r2SCAN predicts that NiTa$_4$P in P4/nbm, #125 has a compression modulus of 241 GPa. r2SCAN+rVV10 gives CdO (100) [Fm-3m]/Ca$_2$SnO$_4$ (010) [Pbam], coincidence cell 2 an interfacial work of separation of 1.84 J/m^2, a smallest cross-interface atomic separation of 2.06 Å and an interfacial dipole shift of -1.49 eV. r2SCAN with hybrid band edges gives the 4H-SiC/a-Si$_{0.8}$Sc$_{0.2}$O$_{1.16}$N$_{0.5}$ interface (remark: a learned potential made the glass; this method failed a lab check: barrier for electrons) a ΔE$_c$ (insulator relative to the semiconductor) of 2.20 eV. r2SCAN+rVV10 predicts that Ru(0001) on ZrC(001) (rock salt structure) has an interfacial work of separation of 3.42 J/m^2, a work of adhesion (lesser of the work of separation and twice the metal surface energy) of 3.42 J/m^2, an equilibrium wetting angle θ$_{eq}$ of 86.9 ° and an interfacial distance of 1.56 Å. r2SCAN+rVV10 predicts that Os$_3$TiZrSc in I4/mmm, #139 has a r2SCAN+rVV10 work of adhesion to MgO(001) of 2.78 J/m^2. r2SCAN+rVV10 predicts that Ir (111) [Fm-3m]/CaI$_2$ (0001) [P-3m1] (remark: this method failed a lab check: work of separation) has an interfacial work of separation of 0.378 J/m^2. r2SCAN+rVV10 with HSE06 band edges predicts that the RbBr (100) [Fm-3m]/Si$_2$CN$_4$ (100) [Aea2] interface has a ΔE$_v$ (film relative to the substrate) of 0.631 eV and a ΔE$_c$ (film relative to the substrate) of 0.222 eV. r2SCAN+rVV10 gives InSb (100) [F-43m]/TeO$_2$ (101) [P4$_1$2$_1$2] an interfacial work of separation of 0.673 J/m^2, a smallest cross-interface atomic separation of 2.12 Å and an interfacial dipole shift of -0.252 eV. r2SCAN+rVV10 with HSE06 band edges gives P4/mcc TaTe4(110) on F-43m ZnS(110) (remark: this method failed a lab check: a barrier's change between two metals on one substrate) a Schottky barrier to the conduction band of 1.73 eV and a Schottky barrier to the valence band of 1.67 eV. r2SCAN+rVV10 gives Im-3m Cr(100) on Fd-3m MgAl2O4(100), fit 2 a smallest cross-interface atomic separation of 1.89 Å. r2SCAN+rVV10 with HSE06 band edges predicts that BaWO$_4$ (101) [I4$_1$/a] covered by In (101) [I4/mmm], coincidence cell 3 (remark: this method failed a lab check: a barrier's change between two metals on one substrate) has a Schottky barrier to the conduction band of 2.00 eV and a Schottky barrier to the valence band of 4.21 eV. r2SCAN+rVV10 predicts that the Y (0001)–LiYF$_4$ (101) interface (remark: this method failed a lab check: a work of adhesion's change between two substrates) has an interfacial work of separation of 0.860 J/m^2, a work of adhesion (lesser of the work of separation and twice the metal surface energy) of 0.860 J/m^2 and an equilibrium wetting angle θ$_{eq}$ of 107 °. r2SCAN gives Ga$_3$Ti$_6$C$_2$ in P6$_3$/mcm, #193 a ΔH$_f$ of -0.63 eV per atom. r2SCAN+rVV10 with HSE06 band edges predicts that the GaSe (0001) [P6$_3$/mmc]/InGaSb$_2$ (112) [P-4m2] [zincblende (110)] interface has a ΔE$_v$ (film relative to the substrate) of -0.879 eV and a ΔE$_c$ (film relative to the substrate) of 0.802 eV. r2SCAN+rVV10 with HSE06 band edges gives Ni(001) on HfGeO4(001) (scheelite structure) a Schottky barrier to the conduction band of 2.07 eV. r2SCAN+rVV10 with HSE06 band edges gives ZrO$_2$ (101) [P4$_2$/nmc] covered by Os (0001) [P6$_3$/mmc] (remark: this method failed a lab check: a barrier's change between two metals on one substrate) a Schottky barrier to the conduction band of 2.07 eV and a Schottky barrier to the valence band of 3.62 eV. r2SCAN+rVV10 gives LaOF (100) [P4/nmm]/LaSb$_5$O$_{12}$ (10-14) [R-3m] an interfacial work of separation of 1.35 J/m^2, a smallest cross-interface atomic separation of 1.95 Å and an interfacial dipole shift of -1.92 eV. r2SCAN+rVV10 predicts that CaS (100) [Fm-3m]/MgAs$_4$ (101) [P4$_1$2$_1$2] has an interfacial work of separation of 0.492 J/m^2, a smallest cross-interface atomic separation of 2.35 Å and an interfacial dipole shift of -1.27 eV. r2SCAN+rVV10 with HSE06 band edges predicts that Be$_2$C (111) [Fm-3m] covered by Cd (0001) [P6$_3$/mmc] (remark: this method failed a lab check: a barrier's change between two metals on one substrate) has a Schottky barrier to the conduction band of 1.20 eV and a Schottky barrier to the valence band of 0.709 eV. r2SCAN+rVV10 gives NdPt$_2$ (100) [Fd-3m]/CaS (100) [Fm-3m] (remark: this method failed a lab check: work of separation) an interfacial work of separation of 1.16 J/m^2. r2SCAN+rVV10 gives monolayer SnSe on Ag(100) an unrelaxed work of separation W$_{sep}$ of 0.891 J/m^2, an interlayer distance of 2.64 Å, a contact work function of 4.28 eV and a vacuum level with the sheet relative to that without it of -0.266 eV. r2SCAN+rVV10 with HSE06 band edges predicts that HfO$_2$ (100) [P4$_2$/nmc] covered by Ti (0001) [P6$_3$/mmc], coincidence cell 4 (remark: this method failed a lab check: a barrier's change between two metals on one substrate) has a Schottky barrier to the conduction band of 1.07 eV and a Schottky barrier to the valence band of 5.23 eV. r2SCAN+rVV10 predicts that Ba3LaN2Br in R3m has a crystallographic density D$_x$ of 5.31 g/cm³, a decomposition energy ΔE$_d$ (compound minus competing phases) of 105 meV/atom, an atomization energy per atom of 4.34 eV per atom and a total density of states (TDOS) at E$_F$ of 0.41 per eV per atom. r2SCAN with HSE06 band edges predicts that Ti5Ge3 on ZnSe(001) (remark: this method failed a lab check: a barrier's change between two contacts on one III–V crystal; this method failed a lab check: a barrier's change between two nitrides or other such compounds on Si or Ge) has a Schottky barrier to the conduction band of 0.861 eV and a Schottky barrier to the valence band of 1.43 eV. PBEsol gives Os$_2$ReVTi$_8$B$_{12}$ in P2/m, #10 a volume of 9.8 Å³ per atom. r2SCAN+rVV10 predicts that MoS$_2$ (0001) [P6$_3$/mmc]/InP (111)B [F-43m] has an interfacial work of separation of 0.240 J/m^2, a smallest cross-interface atomic separation of 3.28 Å and an interfacial dipole shift of -0.0948 eV. r2SCAN gives a CoSi$_2$/CdS (000-1) stack an interface energy per unit area of 1.60 J/m^2. DD-r2SCANH with spin-orbit coupling predicts that Na5Mg6Zn4Al5S20 in Cm has a bandgap difference (lowest direct − fundamental, DD-r2SCANH) of 0.00 eV. r2SCAN+rVV10 gives the Zn (0001)–corundum-structured Al$_2$O$_3$ (0001) interface an interfacial distance of 2.28 Å. r2SCAN+rVV10 with HSE06 band edges gives the PrOI (001) [P4/nmm]/CuAlO$_2$ (10-10) [P6$_3$/mmc] interface (remark: 4f levels left out) a ΔE$_v$ (film relative to the substrate) of -0.637 eV and a ΔE$_c$ (film relative to the substrate) of 0.181 eV. r2SCAN+rVV10 gives P-3m1 MgI2(0001) on R-3m GaGeTe(0001) an interfacial work of separation of 0.219 J/m^2, a smallest cross-interface atomic separation of 4.21 Å and an interfacial dipole shift of -0.213 eV. r2SCAN+rVV10 predicts that Rb$_2$PbCl$_6$ (110) [Fm-3m]/Cs$_2$SnCl$_6$ (110) [Fm-3m], coincidence cell 2 has an interfacial work of separation of 0.391 J/m^2, a smallest cross-interface atomic separation of 3.57 Å and an interfacial dipole shift of 0.108 eV.